Calculated properties

We ran r2SCAN-D4//ωB97X-D3(BJ) on gaseous CF3CH=CHCF3 (name: (E)-1,1,1,4,4,4-hexafluoro-2-butene) (remark: this method's mean absolute error is over its lab check's limit) and found that its vertical ionization potential is 11.61 eV and its adiabatic EA is 0.70 eV.

We ran r2SCAN + Boltzmann transport with a constant mean free path on Hf<sub>2</sub>Pt<sub>3</sub> (I4/mmm) (r2SCAN lattice parameters and atomic positions) (remark: this method missed its lab check; the lattice has imaginary phonons at 295 K in one or more functionals) and found that its 1/(e·abs(mean R<sub>H</sub>)) at 295 K is 8.72 ×10²² cm⁻³ and its μ<sub>H</sub>(295 K) per nm of mean free path is 0.538 cm² V⁻¹ s⁻¹.